DFT results

compound  symmetry  system  experiment  theory  remark  electron band mass [m0]
C11H8BrN3O  P-1  pressurized to 2 GPa  -  rev-vdW-DF2  doubtful  2.60
Ca5Se2I6  C2/m  -  -  rev-vdW-DF2  -  0.65
IrNTe  P2_1/c  -  -  vdW-DF2  -  0.62
O3-NaCoO2  R-3m  -1% uniaxial strain along [1-100]  -  DFT (PBEsol)  doubtful  1.05
AlB2N3  Cm  -  -  GLLB-SC  -  1.08
Cd6S3Se2Te  R3m  -  -  r2SCAN meta-GGA  -  0.11
CdPb4Te5  P-6m2  -  -  r2SCAN meta-GGA  doubtful: the gap is so narrow that the bands may be inverted  0.30
C5H10N10O2  P-1  -  -  HSE06+D3  doubtful  5.87
Ca2TeSe2  I4/mmm  -  -  r2SCAN meta-GGA  -  0.28
C5H4Br2OS2  C2/c  -  -  vdW-DF-cx  -  2.24
C7H7NO2Se4  P2_1/c  using the C7H7NO2S4 cell parameters  -  HSE06+D3  doubtful  2.24
Mg2Ge2Sb3P  C2  -  -  HSE06 hybrid DFT  doubtful  0.11
AuK5O2Se  P4/mmm  -  -  SCAN  -  0.90
PbAgSeF  P4/nmm  +2% equibiaxial strain in (001), other strain components zero  -  DFT (PBEsol)  doubtful: two programs disagree under PBEsol  0.72
platinum disulphide  P6_3mc  using the PbS2 cell parameters  -  rev-vdW-DF2  -  0.35
SnCdK2I6  R3  +2% equibiaxial strain in (0001), other strain components zero  -  r2SCAN meta-GGA  -  0.36
Zr2GeSiO8  I-4  -  -  r2SCAN meta-GGA  doubtful  2.11
C14H14N4O6  P-1  -  -  TM  -  4.36
V2Se3SH2  R3m  -  -  TASK  -  0.93
GaAlSe2  I4/mcm  -  -  SCAN+rVV10  doubtful: the gap is so narrow that the bands may be inverted  0.31
Bi2SeO6  Ccce  -  -  r2SCAN meta-GGA  -  0.48
CsAs4N3O6  P6/mmm  shear strain of +5.4% between the [1-100] and [11-20] directions  -  mBJ  -  0.57
AgInP2SeS5  P1  -  -  rev-vdW-DF2  -  0.27
C18H10Cl2O2S2  P-1  -  -  rVV10  doubtful  5.05
CH7N7O4  Pc  biaxially strained by -2% in the (001) plane  -  rVV10  doubtful  5.31
Bi3NbO7  C2221  +0.8% biaxial strain in the (010) plane  -  TM  -  0.60
c-boron monophosphide  -  -  electron mass 0.67 m_e (zincblende, 300 K)  GFN1-xTB (tight binding)  -  0.52
GaAlNa2SSe3  P1  -  -  TM  -  0.25
Sr2Cs2AsSb  P4mm  -  -  DFT (PBEsol)  -  0.21
SrGeCl6  Fm-3m  -  -  SCAN  -  0.51
CH3SiNO  Pnma  using the CH3GeNO cell parameters  -  DFT (PBEsol)  doubtful  1.09
NbBiCa2O6  C2/m  -2% uniaxial strain parallel to [010]  -  GLLB-SC  doubtful  0.63